Calculated properties

Task: estimate the PBEsol ΔSCF on r2SCAN+rVV10 geometries result for a surface Mo atom (bonded to 10 Mo, and to Ga of the adsorbate; 0.1 Å above the adsorbate-free surface's top heavy atom; one of 3 alike) beside reacted GaCl3 (split into Ga (on Mo) and 3 × Cl (on Mo)) on bare Mo(110) (coverage 0.89 per nm²) (remark: its lab check passed, but had no case like this; other products may be lower).
Answer: core-level Mo 3d5/2 binding energy (from the Fermi level, calibrated to one measured line) 227.70 eV and core-level Mo 3d5/2 binding-energy shift (relative to the substrate's own line) -0.20 eV